DFT results

wurtzite AlN (P63mc), C on N's site, net spin 1 μB at charge 0 and 0 μB at charge -1 by HSE06 (remark: this level is far from its measurements; such energies were too low in their lab check) → Eem for electron capture at q = 0 (vertical, if radiative) 3.11 eV, vertical excitation energy from the defect level to the CBM, initial charge state -1 4.67 eV, vertical emission energy for radiative hole capture at charge state -1 0.93 eV, vertical optical ionization energy, hole to the valence band, initial charge state 0 2.49 eV
B_S defect in a free-standing 1T-HfS2 monolayer by rev-vdW-DF2 (remark: a further charge may be stable) → preferred charge state when the Fermi level lies at the middle of the band gap 1 e
short-circuited WN(0001)/AlN(0001)/WN(0001) capacitor with a wurtzite film and W-terminated electrodes, thickness = 8 cation planes, misfit strain applied to the NiAs-type WN electrodes, abrupt interfaces and a single domain assumed by RPBE on r2SCAN+rVV10 geometries (remark: not checked against measurements) → out-of-plane E-field in the film (negative if depolarizing) 4.2 MV/cm
amorphous SiO2 dried to 1.4 free OH per nm², with strained Si atoms exposed, reaction O-H* + RuO4 → O-RuO3(OH)*, lateral cell area 1.45 nm², under 10 Pa of gas by transition-state theory on rev-vdW-DF2//r2SCAN+rVV10 (remark: this method missed its lab check on sticking probabilities; one patch of a glass that a learned potential made; the slab has a lower form; with estimated vibrations) → log10 of the rate constant from the adsorbed state in s⁻¹ at 250 °C -0.3